MgCuP [Pnma], promethium-for-copper substitution (PmCu); r2SCAN with HSE06 band edges (remark: further charges may be stable); unpaired electrons outside 4f shells (charge +2): 0.00; unpaired electrons outside 4f shells (charge +1): 1; unpaired electrons outside 4f shells (charge 0): 0.00
Ca$_3$WO$_6$ [R$\bar{3}$], lanthanum-for-calcium substitution (LaCa); HSE (remark: further charges may be stable); transition level above valence band (+1/0): 4.11 eV; transition level below conduction band (+1/0): 0.76 eV
TmMoO$_4$F [C2/m], fluorine on the oxygen site (FO), site 4i at 0.26 0 0.45, in the growth that favours it most; r2SCAN with HSE06 band edges (remark: further charges may be stable); formation energy with Fermi level in mid gap: 0.55 eV
(100)-oriented BiCuPdS$_3$ surface [P2$_1$2$_1$2$_1$], Bi-terminated, with a half layer of S, Bi, Cu, 2 Pd, Cu and 6 S beneath, from the bulk band edges; r²SCAN; electron affinity: 3.35 eV
monoclinic HfO$_2$, silver-for-hafnium substitution (AgHf); r2SCAN with HSE06 band edges; zero phonon line (hole capture at charge -3): 3.02 eV; relaxation energy (hole capture at charge -3): 0.93 eV; mean phonon energy (hole capture at charge -3): 53 meV; classical barrier to nonradiative capture (hole capture at charge -3): 1.18 eV; emission peak if radiative (hole capture at charge -3): 2.09 eV; emission width at 300 K (hole capture at charge -3): 0.59 eV
(010)-oriented Ag$_2$HgSnSe$_2$S$_2$ surface [Fmm2], HgSnS$_2$-terminated, with Ag$_2$Se$_2$ beneath; r2SCAN+rVV10; work function: 5.45 eV
(102)-oriented ErBi$_2$O$_4$Br surface [P4/mmm], O-terminated, with O and Bi beneath; r²SCAN; outer atoms move out from slab middle (O): -0.27 Å
SrSeO$_4$ [P2$_1$/c], sodium-for-strontium substitution (NaSr), in equilibrium with the phases into which the crystal would decompose; r2SCAN with HSE06 band edges; formation energy with Fermi level at valence band top (charge +1): 1.51 eV; formation energy with Fermi level at valence band top (charge 0): 2.06 eV; formation energy with Fermi level at valence band top (charge -1): 3.65 eV
(10$\bar{1}$1)-oriented SrZn$_2$Sb$_2$ surface [P$\bar{3}$m1], Zn-terminated, with Sb beneath; r2SCAN+rVV10; surface energy: 0.46 J/m²
(01$\bar{1}$2)-oriented Ca$_2$Ir$_3$O$_8$ surface [R$\bar{3}$m], terminated by a half layer of Ir, with O beneath; r²SCAN; outer atoms move out from slab middle (Ir): -0.29 Å
(10$\bar{1}$1)-oriented Sr$_3$NiPtO$_6$ surface [R$\bar{3}$c], O-terminated, with SrNi beneath, from the bulk band edges; HSE; electron affinity: 0.76 eV
YWN$_3$ [P2$_1$/m], yttrium self-interstitial (Y$_\text{i}$), in equilibrium with the phases into which the crystal would decompose; r2SCAN with HSE06 band edges; formation energy with Fermi level in mid gap: 1.35 eV
Ag2HgSnTe3S [Cm], (010) surface, ending in Te over Ag; r2SCAN+rVV10; outer atoms move out from slab middle (Te): 0.13 Å
(001)-oriented NiRh$_2$Se$_4$ surface [C2/m], terminated by a half layer of Se, with a half layer of Ni, a half layer of Se and Rh beneath; r²SCAN; moment within spheres of topmost atoms (Ni): 0.11 μB
monoclinic ZrO2 [P21/c], Ca on Zr's site next to Ca on Zr's site; r²SCAN (remark: the host may rearrange around Ca_Zr–Ca_Zr(-2); the host may rearrange around Ca_Zr(0)); binding energy (positive if they attract) (Ca_Zr(-2) + Ca_Zr(0) → Ca_Zr–Ca_Zr(-2)): 0.80 eV
Li$_2$GeO$_3$ [Cmc2$_1$], antimony-for-germanium substitution (SbGe); r2SCAN with HSE06 band edges (remark: further charges may be stable); emission width at 300 K (hole capture at charge -1): 0.70 eV